First-principles data

1. P63/mmc WSe2(0001) on F-43m AlSb(111)A, fit 2: r²SCAN+rVV10 separation work 0.314 J/m^2, minimum distance across the interface d_min 3.46 Å, interface dipole potential step ΔV -0.140 eV
2. In0.1875Al0.125Ga0.6875As/Al0.5Ga0.5As0.625Sb0.375 on GaAs(001): HSE06 + spin-orbit coupling band offset CBM(Al0.5Ga0.5As0.625Sb0.375) − CBM(In0.1875Al0.125Ga0.6875As) 0.339 eV, band offset VBM(In0.1875Al0.125Ga0.6875As) − VBM(Al0.5Ga0.5As0.625Sb0.375) -0.292 eV, calculated bandgap of In0.1875Al0.125Ga0.6875As 1.23 eV, calculated bandgap of Al0.5Ga0.5As0.625Sb0.375 1.28 eV
3. AgAlO2(10-10) (P63/mmc) deposited on SrZrO3(100) (Pm-3m), fit 2: r²SCAN+rVV10 with HSE06 band edges band offset VBM(AgAlO2) − VBM(SrZrO3) -0.478 eV, band offset CBM(AgAlO2) − CBM(SrZrO3) -2.45 eV
4. film of Cr2AlC(0001) (P63/mmc) on ScRh3(111) (Pm-3m): r²SCAN+rVV10 separation work 5.35 J/m^2, minimum distance across the interface d_min 2.56 Å, contact potential difference Φ(Cr2AlC) − Φ(ScRh3) 0.472 eV
5. film of NaLuS2(10-14) (R-3m) on CuInS2(110) (I-42d): r²SCAN+rVV10 separation work 0.660 J/m^2, minimum distance across the interface d_min 2.36 Å, interface dipole potential step ΔV -1.13 eV
6. WSeTe/PtS2 vdW heterojunction: HSE06 with r²SCAN's spin-orbit shift calculated bandgap of PtS2 2.62 eV, calculated bandgap of WSeTe 1.49 eV
7. Pm-3m Ni3Si(111) on P63/mmc MoSe2(0001), fit 2: r²SCAN+rVV10 with HSE06 band edges (remark: this method failed a lab check: a barrier's change between two metals on one substrate) ΦBn 0.521 eV, ΦBp 0.880 eV
8. Ta3AlC2 MAX phase, partner: Ni(111): DFT-PBEsol work of adhesion to Ni(111) (PBEsol) 5.31 J/m^2
9. PdTe2 in bilayer form: r²SCAN+rVV10 perpendicular interlayer spring constant per unit area (k⊥) 121 GPa/nm, interlayer shear stiffness 48.1 GPa/nm, vdW gap between facing atomic planes 2.51 Å
10. film of Ni3Si(110) (Pm-3m) on Ru(10-11) (P63/mmc), fit 3: r²SCAN+rVV10 separation work 5.16 J/m^2, minimum distance across the interface d_min 2.37 Å, contact potential difference Φ(Ni3Si) − Φ(Ru) -0.428 eV
11. PtRu on amorphous Al2O3: r²SCAN with HSE06 band edges (remark: a learned potential made the glass; doubtful) ΦBp 3.47 eV
12. P63/mmc Ti(0001) on P-3m1 Ge2Sb2Te5(0001): r²SCAN+rVV10 minimum distance across the interface d_min 2.57 Å, interface dipole potential step ΔV 0.516 eV
13. film of NbC(100) (Fm-3m) on AlAs(110) (F-43m): r²SCAN+rVV10 minimum distance across the interface d_min 2.16 Å, interface dipole potential step ΔV -1.08 eV
14. film of CdSe(110) (F-43m) on LiC(011) (Immm): r²SCAN+rVV10 separation work 0.438 J/m^2, minimum distance across the interface d_min 2.31 Å, interface dipole potential step ΔV 1.74 eV
15. film of W(100) (Pm-3n) on AlN(10-10) (P63mc): r²SCAN+rVV10 minimum distance across the interface d_min 2.08 Å, interface dipole potential step ΔV 1.36 eV
16. Ga2Si2O7 (space group P21/c): DFT-r2SCAN incompressibility 130 GPa
17. KLuS2(10-14) (R-3m) deposited on SrTiO3(110) (Pm-3m): r²SCAN+rVV10 with HSE06 band edges band offset VBM(KLuS2) − VBM(SrTiO3) 2.09 eV, band offset CBM(KLuS2) − CBM(SrTiO3) 2.03 eV
18. ZrS2 on HfNBr: r²SCAN+rVV10 with HSE06 band edges (remark: this method failed a lab check: barrier for holes) band offset VBM(HfNBr) − VBM(ZrS2) 0.0174 eV
19. Zr(0001) (P63/mmc) on LaFeO3(110) (Pnma): r²SCAN+rVV10 with HSE06 band edges (remark: this method failed a lab check: a barrier's change between two metals on one substrate) ΦBn 1.01 eV, ΦBp 2.65 eV
20. P6/mmm ZrB2(11-20) on Cmcm Ta3N5(110): r²SCAN+rVV10 (remark: this method failed a lab check: work of separation) separation work 3.70 J/m^2
21. R-3m Sb(0001) on I41/amd ThSiO4(100): r²SCAN+rVV10 minimum distance across the interface d_min 3.03 Å, interface dipole potential step ΔV -0.0276 eV
22. film of Zr5Te6(10-11) (P-3m1) on LaP(100) (Fm-3m): r²SCAN+rVV10 (remark: this method failed a lab check: work of separation) separation work 0.603 J/m^2
23. phosphorene/Bi2Te2S vdW heterojunction: r²SCAN+rVV10 with HSE06 band edges (remark: this method failed a lab check: barrier for holes) band offset VBM(Bi2Te2S) − VBM(phosphorene) -0.282 eV
24. film of Al(100) (Fm-3m) on BiTi8O7(010) (Cmmm): r²SCAN+rVV10 separation work 1.51 J/m^2, minimum distance across the interface d_min 2.76 Å, contact potential difference Φ(Al) − Φ(BiTi8O7) 1.20 eV
25. Si/Si0.4375Ge0.5625 heterostructure on Ge(001): HSE06 + spin-orbit coupling band offset CBM(Si0.4375Ge0.5625) − CBM(Si) 0.497 eV, band offset VBM(Si) − VBM(Si0.4375Ge0.5625) -0.266 eV, calculated bandgap of Si 0.469 eV, calculated bandgap of Si0.4375Ge0.5625 0.699 eV
26. PrPd2Si2(112) slab (space group I4/mmm): DFT-r2SCAN electron work function 4.05 eV
27. film of Nb3Ge(110) (Pm-3n) on Sr3P2O8(01-12) (R-3m): r²SCAN+rVV10 minimum distance across the interface d_min 2.09 Å, interface dipole potential step ΔV 1.54 eV
28. film of VP(10-10) (P63/mmc) on ZnSe(110) (F-43m): r²SCAN+rVV10 minimum distance across the interface d_min 2.27 Å, interface dipole potential step ΔV 0.180 eV
29. film of LaS(100) (Fm-3m) on Cu(100) (Fm-3m): r²SCAN+rVV10 separation work 1.73 J/m^2, minimum distance across the interface d_min 2.74 Å, contact potential difference Φ(LaS) − Φ(Cu) -2.59 eV
30. NiSi deposited on AlSb(110): r²SCAN with HSE06 band edges (remark: this method failed a lab check: a barrier's change between two contacts on one III–V crystal; this method failed a lab check: a barrier's change between two nitrides or other such compounds on Si or Ge) ΦBn 0.883 eV, ΦBp 0.688 eV
31. film of TiN(100) (Fm-3m) on Zn3P2(001) (P42/nmc): r²SCAN+rVV10 (remark: this method failed a lab check: work of separation) separation work 0.688 J/m^2
32. LiCl(100) (Fm-3m) deposited on Ca3BiN(100) (Pm-3m): r²SCAN+rVV10 with HSE06 band edges band offset VBM(LiCl) − VBM(Ca3BiN) -5.13 eV, band offset CBM(LiCl) − CBM(Ca3BiN) 2.05 eV